Relaxed structures from a DFT study of the gas-phase ligand exchange ReF6 + AlH(CH3)2 → ReHF5 + Al(CH3)2F

They can include metastable forms and fragments. Learned potentials proposed many of the starting structures.

The products' complex (1 Al, 2 C, 6 F, 7 H and 1 Re atoms, doublet), relaxed in ωB97X-D3(BJ):
17
pbc="F F F"
Re -1.376 -0.583 -1.564
F -0.909 -1.536 -3.063
F -0.575 0.913 -2.315
F 0.535 -0.81 -0.871
F -1.663 -1.86 -0.269
F -1.136 0.528 0.178
F -3.032 -1.118 -2.247
Al 0.621 0.211 0.671
C 0.652 -0.951 2.217
H 0.417 -0.398 3.143
H -0.075 -1.774 2.126
H 1.649 -1.402 2.361
C 1.671 1.797 0.317
H 1.428 2.237 -0.664
H 2.751 1.575 0.324
H 1.501 2.574 1.083
H -2.46 0.597 -1.428

An intermediate (1 Al, 2 C, 6 F, 7 H and 1 Re atoms, doublet), relaxed in ωB97X-D3(BJ):
17
pbc="F F F"
Re -0.062 0.121 -2.049
F -0.486 0.112 -3.863
F -0.581 1.884 -1.831
F -1.834 -0.466 -2.12
F 0.583 -1.613 -2.079
F 1.262 0.444 -0.403
F 1.557 0.703 -2.683
Al 0.262 0.017 0.992
C -0.513 1.577 1.824
H -0.776 2.342 1.075
H 0.199 2.036 2.531
H -1.422 1.326 2.394
C 0.589 -1.789 1.591
H 1.453 -1.822 2.278
H -0.276 -2.197 2.139
H 0.81 -2.459 0.746
H -0.763 -0.217 -0.542

The reactants' complex (1 Al, 2 C, 6 F, 7 H and 1 Re atoms, doublet), relaxed in ωB97X-D3(BJ):
17
pbc="F F F"
Re -1.499 -0.844 1.401
F -2.677 0.429 0.931
F -2.121 -0.868 3.122
F -2.717 -2.144 0.941
F -0.874 -0.84 -0.38
F -0.282 -2.115 1.765
F -0.287 0.457 1.864
Al 0.74 0.15 -1.476
C 2.16 -0.546 -0.315
H 2.122 -1.646 -0.22
H 2.143 -0.115 0.7
H 3.151 -0.31 -0.742
C 0.025 1.956 -1.211
H 0.088 2.298 -0.164
H 0.592 2.685 -1.817
H -1.027 2.039 -1.535
H 0.463 -0.586 -2.863
